Within HSEsol, Ba16CuAl6TaSb8S40 (Cm) is found to have a calculated band gap of 1.70 eV.
Nb4AlC3 (P63/mmc) was studied in HSE, where its calculated band gap equals 0.00 eV. Experimentally, Nb4AlC3 (P63/mmc) has a band gap of 0 eV (Ti4AlN3 type, metallic, no gap).
Within r2SCAN+rVV10, NaAlS2 (R-3m) is found to have a volume of 17.6 Å³/atom.
The (001) surface plane of Hf6Al3Ge7Te2 (I-4m2) was studied in r2SCAN+rVV10, where its surface energy equals 0.36 J/m2.